Computed values

Si4Sn3Ge in P-43m; DFT (PBEsol); density of electronic states g(E) within roughly 0.4 eV on either side of the Fermi level 0.037 states/eV per atom
Ga5BAs6 in Pmm2, neutral B-on-As antisite (site 1 of 4), 24-atom cell; DFT (PBEsol) (remark: doubtful: the result may have an error that comes from the set-up or the analysis); mean outward NN displacement Δr around the defect -0.238 Å
Zr3O in P6322, vanadium-on-Zr substitution, on 1 of 18 sublattice sites; DFT (PBE) (remark: doubtful: it includes the strain energy of another functional's geometry); ΔE_sub 1.19 eV
SnGeO4 in Cmmm, (100)-oriented surface, film thickness 12.9 Å; HSE06@PBE; E_vac − E_VBM 9.34 eV
Si2CN4 in Aea2, (100) surface, 13.8 Å film; DFT-LDA (remark: doubtful: it includes the strain energy of another functional's geometry); specific surface energy 1.44 J/m²
antiperovskite InSc3C; DFT-LDA; density of electronic states g(E) within roughly 0.4 eV on either side of the Fermi level 0.335 states/eV per atom
MoW3 in P21/m, (010)-oriented surface, film thickness 4.4 Å; PET-OMAD-S (machine-learned potential); specific surface energy 3.23 J/m²
MoSi2C3 in P3m1, neutral C monovacancy (VC) (site 2 of 6), 48-atom supercell, referenced to the pure elements; PET-OMat-S (machine-learned potential); defect formation energy 3.20 eV
MgZnO2 in Pmc21, (010) surface, 11.2 Å film; optB86b-vdW (remark: doubtful: it includes the strain energy of another functional's geometry); specific surface energy 1.50 J/m²
Al2GaInN4 in I-4, (100)-oriented surface, film thickness 9.0 Å; PET-OMAD-S (machine-learned potential); specific surface energy 2.49 J/m²
SnTiS2Se2 in P3m1, neutral Se monovacancy (VSe) (next to 3 Ti), supercell of 24 atoms; DFT-LDA (remark: doubtful); net spin magnetisation per cell 1.961 Bohr magnetons; highest spin moment of any atom 0.432 Bohr magnetons
beta-tin elemental silicon in I41/amd, (110)-oriented surface, film thickness 10.2 Å; DFT (PBE); mean nearest-neighbour distance 2.464 Å; z_max − z_min of the slab's atomic positions 8.520 Å; separation of the closest pair of atoms 2.447 Å
GaAlNb6 in Pm-3; r2SCAN meta-GGA; V/N 17.3 A^3/atom
Al2GaEuAs in P3m1, (11-20)-oriented surface, film thickness 6.3 Å; DFT (PBEsol); mean nearest-neighbour distance 2.639 Å; z_max − z_min of the slab's atomic positions 4.882 Å; separation of the closest pair of atoms 2.522 Å
SnAl2 in P6222, (0001) surface, 13.0 Å film; DFT (PBEsol); density of electronic states g(E) within roughly 0.2 eV on either side of the Fermi level 0.471 states/eV per atom
3R-moly disulfide; PBE+D3(BJ); theoretical smallest valence-to-conduction band gap at the same k-point 1.779 eV
hafnium zirconate (HfZrO4) in I41/a, neutral Zr monovacancy (VZr), supercell of 24 atoms; revPBE; theoretical largest Eg near the Fermi energy 3.593 eV; theoretical HOMO-LUMO gap 0.000 eV
VTiSrBaO6 in Pmmm; revTPSS (remark: doubtful: it includes the strain energy of another functional's geometry); ΔEf -2.96 eV atom⁻¹
δ′-dititanium nitride, (001)-oriented surface, film thickness 4.4 Å; DFT (PBE); specific surface energy 1.75 J/m²
MoSeTe in C2/m; DFT-LDA; theoretical E_gap 0.69 eV
PtSnS4 in C2/m, freestanding sheet, 2-layer stack; HSE06@PBE; conduction band minimum below the vacuum level 4.82 eV
RuPt2Al3 in P2/m; r2SCAN meta-GGA; density of electronic states g(E) within roughly 0.4 eV on either side of the Fermi level 0.302 states/eV per atom
Cd3Pd in Pm-3m, (111)-oriented surface, film thickness 7.2 Å; DFT (PBE) (remark: doubtful); density of electronic states g(E) within roughly 0.2 eV on either side of the Fermi level 0.443 states/eV per atom
PtAsCu6 in Fm-3m, Pd-on-Pt substitution (PdPt), on 1 of 4 sublattice sites; DFT (PBEsol); density of electronic states g(E) within roughly 0.4 eV on either side of the Fermi level 0.338 states/eV per atom
Ga3AlIn2N6 in P31m; DFT (PBEsol); incompressibility 169 GPa
MgSnO2 in P21/m, (010) surface, 5.3 Å film; HSE06+D3(BJ); theoretical smallest valence-to-conduction band gap at the same k-point 2.324 eV
Janus PtSSe in P3m1, neutral S-on-Se antisite, 27-atom cell; GFN1-xTB (tight binding); density of electronic states g(E) within roughly 0.4 eV on either side of the Fermi level 0.261 states/eV per atom
2H-germanium, (11-20)-oriented surface, hydrogen-terminated film, 10.0 Å thick; DFT (PBEsol); conduction band minimum below the vacuum level 3.45 eV
InAlS3 in Cm, sheet, 2 layers; PET-OMat-S+D3(BJ) (machine-learned potential); cleavage energy 0.33 J/m²
willemite-II Si3N4 in I-43d, C substituting for N, 1 in 16; DFT (PBE); length of lattice vector a 6.534 Å; avg. dopant–NN distance (3 neighbors) 1.834 Å; volume change per atom 1.198 %
tungsten(IV) sulfide (WS2), freestanding sheet; PBE+SOC; theoretical E_gap 1.67 eV
hafnium(IV) carbide (HfC) in P63mc, N-on-C substitution (NC) (site 1 of 2), 25% N substitution; TPSS (remark: doubtful); net spin magnetisation per cell 0.028 Bohr magnetons; highest spin moment of any atom 0.002 Bohr magnetons